DFT results

crystal; space group; case; method; remark; result
Ti2AgAl3; R-3m; neutral V_Al center, 24-atom cell, from the pure elements; MS-PBEl; doubtful: it includes the strain energy of another functional's geometry; E_form 1.58 eV
CuAs2Se; P3m1; nanosheet, 2 layers; rVV10; -; near-Fermi-level density of states (DOS, window half-width ≈ 0.2 eV) 0.497 states/eV per atom
Pd4Ag; Immm; (001) slab, 6.9 Å film; HISS; -; E_vac − EF 5.16 eV
Zr3AlCN; P-3m1; neutral V_C center, 36-atom cell; N12; -; near-Fermi-level density of states (DOS, window half-width ≈ 0.4 eV) 0.455 states/eV per atom
Co4PdNi; P-6m2; (11-20) slab, 5.1 Å film; DFT-HSE06; -; net magnetic moment μ 1.58 μB/atom
K3Ir2O6; R-3; Na_K center, 1 in 12; PET-OMAD-S (machine-learned potential); -; ΔE_sub 0.36 eV
Mg2CdS2Se; Cmc21; -; HISS; -; calculated Eg^dir 3.866 eV
MnFe4Pt4Ni; P4mm; Ru_Fe center (site 2 of 4), 25% Ru; DFT-PBEsol; not the ground state; "near-Fermi-level density of states (DOS, window half-width ≈ 0.4 eV) 1.003 states/eV per atom; spin polarization P close to the Fermi level -20.60 %; total spin magnetic moment of the cell 13.25 μ_B; max. atomic spin moment ms 3.387 μ_B"